Calculated properties

HfO2 (space group Pca21), Al on Hf's site, charge 0, spin 1/2, about C1 symmetry, nucleus: O with 1 Al at 1.98 Å and 2 Hf at 2.04 to 2.15 Å, 2.45 Å from the atom with the most spin
functional: PBEsol on HSE06 geometries
remark: a lower, rearranged state exists; the electron may be partly the host's own
a_iso(¹⁷O): -15.4 MHz
¹⁷O anisotropic hfi parameter (A∥ − a)/2: -27.1 MHz
electric quadrupole interaction constant eQV_zz/h of O-17: -1.88 MHz
site spin magnetisation (Voronoi-cell integration): 0.173 electrons

alpha-quartz SiO₂, B atom occupying a Si lattice site paired with Cu in an interstitial position (B_Si–Cuᵢ), charge -1, spin 1/2, about C2 symmetry, nucleus: O with 2 Si at 1.60 to 1.71 Å, 2.57 Å from the atom with the most spin, mean of 2 alike
functional: DD-PBE0 on HSE06 geometries
remark: this charge is never the stable one
a_iso(¹⁷O): -127 MHz
¹⁷O anisotropic hfi parameter (A∥ − a)/2: -24.2 MHz
electric quadrupole interaction constant eQV_zz/h of O-17: -4.65 MHz
site spin magnetisation (Voronoi-cell integration): 0.151 electrons